Calculated properties

At the HSE06-D3(BJ)//r²SCAN+rVV10 with a ωB97M-V cluster correction level, the reaction O-P(NMe2)2* + H2O → O-P(NMe2)(OH)* + HNMe2 (co-reactant's ligand exchange; following O-H* + P(NMe2)3 → O-P(NMe2)2* + HNMe2; the grafted P is bonded to one O of the surface) on α-cristobalite SiO2(101) with a single-silanol surface concentration of 4.9 × 10¹⁴ cm⁻² (1.63 nm² supercell) (remark: r2SCAN+rVV10 missed its lab check on barriers; a higher saddle may lie on the way; a lower path may exist) shows an activation energy from the adsorbed state of 1.82 eV, an energy of the transition state with respect to the infinitely separated reactants of 1.05 eV and a transition-state energy relative to the adsorbed products of 1.78 eV.
At the PBE0-D3(BJ)/SMD//B3LYP-D4 level, aqueous H3PO4 attack breaking the Si-O bond of Si(CF3)(OH)2-OSiH3 (cluster model of a low-k dielectric film or a silane monolayer) (1 M etchant, 3 more waters treated explicitly, associative channel) (remark: this method missed its lab check; the change with temperature is unreliable) shows a log10 of the Eyring rate constant per bond (s⁻¹) at 80 °C and 1 M etchant of 3.5 and a log10 of the Eyring rate constant per bond (s⁻¹) at 160 °C and 1 M etchant of 3.1.
At the HISS level, a nickel interstitial defect in monoclinic hafnium(IV) oxide (space group P2_1/c) (total magnetic moment 1 μB for q = +1 and 0 μB for q = 0) (remark: a lower electronic state was found; one vibration describes it poorly; such values missed their lab check) shows a Huang–Rhys factor S for relaxation in charge state +1 from the geometry of charge state 0 of 80, an effective vibrational energy ħΩ of the charge +1 state along the +1/0 configuration coordinate of 20 meV, a Huang–Rhys factor S for relaxation in charge state 0 from the geometry of charge state +1 of 82 and an effective vibrational energy ħΩ of the charge 0 state along the +1/0 configuration coordinate of 23 meV.
According to HSE06, a fluorine-on-oxygen substitution in cubic yttrium sesquioxide (overall spin moment 1 μB when the defect charge is 0, 0 μB when it is -1, metastable arrangement when it is 0) (remark: it has rearranged away from the named sites; such energies were too low in their lab check) has a vertical optical emission energy, conduction band to defect, charge 0 before capture of 0.17 eV and a Franck-Condon photoionization energy for electron release from charge -1 of 1.81 eV.
At the LAK on r²SCAN geometries level, an O atom (bonded to 2 In and 1 Ga at 1.79 to 2.12 Å) in non-crystalline In-Ga oxide of metal composition In:Ga = 1:1 (quenched, defect-free, sample ID 5) (remark: such values missed their lab check; a learned potential made the glass) shows a ¹⁷O C_Q of 5.19 MHz.
At the RPBE at r²SCAN's lattice level, a vacancy on the zinc sublattice complexed with a silicon-on-zinc substitution in zinc monoxide (charge 0, C1 symmetry, local vibrational mode: the highest of 5 found about its light atoms, mainly a stretch of O-Si) (remark: its lab check passed, but had no case like this; further local modes may be missing) shows a harmonic frequency of 924 cm^-1.
At the r²SCAN with HSE06 band edges level, a silver interstitial defect in tetragonal InAlP2 (indium aluminum phosphide) (space group P-4m2) (optimal growth conditions for doping, Ag at 0 eV on a chemical-potential scale where the pure element is 0) (remark: a lower state may be missing; not checked against measurements) shows a formation energy E_f of the defect with charge +1 for a Fermi level at the top of the valence band of 0.65 eV, a formation energy E_f of the defect with charge -1 for a Fermi level at the top of the valence band of 4.93 eV and a formation energy (E_F = E_g/2) of 1.78 eV.
According to PBEsol ΔSCF on r²SCAN+rVV10 geometries, a C atom (in C2H6In; bonded to 3 H and In; one of 2 alike) of the adsorbed product of the step Si-H* + InMe3 → Si-InMe2* + CH4 on Si0.5Ge0.5(100)-(2×1) with the dangling bond of every dimer atom saturated by one H (adsorption density 0.82 nm⁻²) (remark: its lab check passed, but had no case like this; one random arrangement of the alloy; the product may have lower forms) has a C 1s core ionization energy (relative to the vacuum level of the surface with no adsorbate, calibrated using one experimental peak) of 288.21 eV.
At the HSE06 level, a regular Si-O bond near the interface of an amorphous SiO2 film on β-Ga2O3(-201) (1.7 Å into the amorphous SiO2 from interface 1, total charge 0, reaction: Si-O + H2 → Si-H + H-O) (remark: one path at one site in one model; the bonds that change differ from those named; an end point may not be fully relaxed; more than one step, with one saddle converged; not checked against measurements) shows a reverse barrier of 1.59 eV.
At the HSE06 level, substitutional molybdenum in germanium (lowest-energy structure taken separately for each charge) (remark: the spin is unsure; a charge isn't stable at this strain) shows a defect level E(0/-1) − E_v, hydrostatic strain with ΔV/V₀ = +1.5% of 0.722 eV, a thermodynamic transition level 0/-1 above the valence band edge for +2% biaxial strain on (001), in the most stable defect orientation of 0.523 eV, a CTL (0/-1) from the valence band edge at -1% strain, [110] uniaxial loading, most favourable orientation of 0.640 eV and a CTL (0/-1) from the valence band edge at +1% strain, [110] uniaxial loading, most favourable orientation of 0.672 eV.
At the r2SCAN level, an O atom (bonded to 1 In and 2 Zn; 1.97 Å from the defect) at interstitial H (charge +1; as a hydroxyl; nearest metals Zn at 2.4 Å, In at 2.5 Å, Zn at 2.5 Å, In at 2.9 Å and Zn at 3.1 Å) in non-crystalline In-Zn oxide of metal composition In:Zn = 2:1 (remark: not checked against measurements; a learned potential made the glass; without the cell's charged background, about 0.2 eV higher per unit of positive charge; with the core hole its sign may differ) shows an O 1s binding energy shift without final-state effects, relative to the O average in the defect-free film of -0.48 eV and an O 1s binding energy shift without final-state effects, relative to the same atom in the absence of the defect of 0.27 eV.
At the r2SCAN level, an H atom (of a hydroxyl; nearest O at 0.971 and 2.36 Å; its O has Ga at 1.91 Å (which has 4 O), Zn at 2.08 Å (4 O), Zn at 2.18 Å (5 O)) at interstitial H (charge -1; as a hydroxyl; nearest metals Ga at 2.4 Å, Zn at 2.6 Å, Zn at 2.7 Å, Zn at 2.8 Å and Zn at 2.8 Å) in amorphous Ga-Zn oxide (Ga:Zn = 1:5) (remark: such values missed their lab check, which had only other elements; a learned potential made the glass; metals trap two of the electrons, and in HSE06 such forms are almost never as stable as charge +1; includes a lasting rearrangement of the glass) shows a quadrupolar coupling C_Q(²H) of 0.282 MHz and a quadrupolar asymmetry of 0.07.